| formula | symmetry | case | functional | remark | result |
|---|---|---|---|---|---|
| FePt2Cu | P4/mmm | (001) surface, ending in FeCu over 2 Pt | r²SCAN | - | work function φ 4.2 eV |
| rhombohedral HgInAsSe | R3m, No. 160 | vacancy on the indium sublattice | r²SCAN+rVV10 with HSE06 band edges | - | (0/+) thermodynamic transition level above the valence band edge 0.20 eV; (0/+) thermodynamic transition level below the conduction band edge 0.00 eV |
| alpha-strontium phosphate | R-3m, No. 166 | carbon-on-oxygen substitution, site 6c at 0 0 0.33 | r²SCAN with HSE06 band edges | further charges may be stable | 0–0 transition energy for hole capture starting from charge state -1 4.18 eV; reorganisation energy λ for hole capture by a centre of charge -1 1.35 eV; mean phonon energy ħω for hole capture at q = -1 70 meV; lower limit on the Huang–Rhys factor for hole capture by a center of charge -1 19.1; classical barrier for nonradiative hole capture in charge state -1 1.49 eV; luminescence band maximum for radiative capture of a hole by the defect with charge -1 2.83 eV |
| LiVO2(TeO3) | P212121 | F on O's site, site 4a at 0.18 0.68 0.08, in the growth that favours it most | r²SCAN with HSE06 band edges | further charges may be stable | defect formation enthalpy with the Fermi energy at midgap 0.24 eV |